Computed values

DFT (LDA) gives monoclinic Ti4S5O (space group C2) (remark: doubtful: it includes the strain energy of another functional's geometry) an energy of mixing from Ti2O3 and Ti2S3 in the Immm structure of 106.7 meV/atom.
DFT-PBEsol predicts that cubic ScNi (space group Pm-3m) has a density of states within about 0.2 eV of the Fermi level of 0.668 states/eV per atom and a mean Fermi velocity of 5.857 10⁵ m/s.
DFT-PBEsol predicts that tetragonal Y4Ge2N (space group I4/mmm) has an elastic constant C33 of 160.0 GPa, an elastic constant C44 of 34.58 GPa, a Poisson's ratio (Hill average) of 0.264, a longitudinal speed of sound in a polycrystal of 5.308 km/s, a transverse speed of sound in a polycrystal of 3.006 km/s and an elastic Debye temperature of 354.1 K.
DFT-PBEsol predicts that rhombohedral PtNiGe2Si2 (space group R-3m) (remark: without LO-TO splitting) has a highest zone-center phonon of 300 cm⁻¹.
r2SCAN+D3(BJ) predicts that TiTeS (space group Cm) has a volume of 23.8 Å³ per atom.
DFT-HSE06 gives tetragonal La2CuZnAl6 (space group P4mm) a volume of 20.0 Å³ per atom.
DFT-HSE06 predicts that In3Sb2 (space group P-3m1) has a theoretical band gap of 0.00 eV.
TASK predicts that tetragonal MgWRh2 (space group P4/mmm) has a density of states within about 0.2 eV of the Fermi level of 0.571 states/eV per atom and a mean Fermi velocity of 5.695 10⁵ m/s.